Computed values

crystal & space group & system & measured & theory & remark & result \\
\hline
Co6ZrNiGe5 & P-6m2 & - & - & PBEsol & - & magnetic moment 0.07 μB/atom \\
ordered Ga0.5Al0.5As & Pmc21 & - & - & PBE+D3 & - & atomic volume 23.2 Å^3/atom \\
GeP & - & sheet, -1% biaxial strain in its plane & - & PBE0@PBE & - & theoretical smallest valence-to-conduction band gap at the same k-point 3.242 eV \\
SnNbGe2 & P3m1 & - & - & PET-OMAD-S (machine-learned potential) & - & atomic volume 26.3 Å^3/atom \\
BiSbSe2Te & - & sheet, +3% biaxial strain in its plane & - & MACE-MPA-0 (machine-learned potential) & - & lowest zone-center optical phonon frequency (negative if imaginary) 39.38 cm-1 \\
Zr2HfSiO8 & Cmmm & - & - & AM05 & doubtful: it includes the strain energy of another functional's geometry & heat of formation -3.17 eV atom⁻¹ \\
GeScInSe4 & I-4m2 & - & - & PBE & - & theoretical energy gap 0.00 eV \\
yellow thallium iodide & - & - & formation enthalpy -29.6 kcal/mol (single crystal, 298 K) & rSCAN & doubtful: it includes the strain energy of another functional's geometry & heat of formation -0.85 eV atom⁻¹ \\